Simulation summary

| crystal | symmetry | system | theory | remark | result |
|---|---|---|---|---|---|
| BaSrAlTaO6 | F-43m | - | DFT-PBEsol | - | signed birefringence (nε − nω) 0.000 |
| tricopper arsenide | #221 | - | DFT-r2SCAN | - | signed birefringence (nε − nω) 0.000 |
| AgMgCl3 | #148 | +4.5% biaxial strain parallel to (0001), zero out-of-plane strain | DFT-PBEsol | doubtful: two programs disagree under PBEsol | signed birefringence (nε − nω) -0.122 |
| vacancy-ordered double perovskite Rb2PbCl6 | Fm-3m | on the lattice of Rb2PoCl6 | DFT-PBEsol | - | signed birefringence (nε − nω) 0.000; softest optical mode frequency at q = 0 (negative if unstable) -25.45 1/cm |
| Li2AgAsS4 | #121 | - | DFT-PBEsol | - | signed birefringence (nε − nω) -0.217 |
| AgLa2LiO2Se2 | #115 | - | r²SCAN+D3(BJ)-ATM | doubtful | signed birefringence (nε − nω) -0.075 |
| Zn3CaO4 | #221 | - | DFT-PBEsol | - | signed birefringence (nε − nω) 0.000 |
| Rb2AgRhF6 | Fm-3m | - | DFT (LDA) | - | signed birefringence (nε − nω) 0.000 |